DFT results

| compound | symmetry | system | method | remark | volume [Å³ per atom] |
|---|---|---|---|---|---|
| trigonal Sc2C | P-3m1, trigonal | at 8 gigapascals | LDA | - | 15.6 |
| monoclinic Mg4Hg2SeTe5 | Cm, monoclinic | - | r2SCAN | - | 33.1 |
| hexagonal CaRh3Ge2 | P6/mmm, hexagonal | under uniaxial strain of -1% in the [0001] direction | OFR2 | - | 16.8 |
| orthorhombic CoAu3Ni3 | Imm2, orthorhombic | - | EAM (force field) | - | 13.7 |
| tetragonal CSe2 | P42/mnm, tetragonal | - | HSE06+D3 | doubtful: it relaxed to a cell whose proportions differ from the given one's by over 8% | 35.7 |
| Zn7Al | Fm-3m | - | HSE06 | - | 15.5 |
| rhombohedral Mg2YSbO6 | R3, rhombohedral | - | HSE06 | - | 11.6 |
| CsICl6 | R-3 | -4.5% biaxial strain in the (0001) plane | PBEsol+D3(BJ) | - | 25.9 |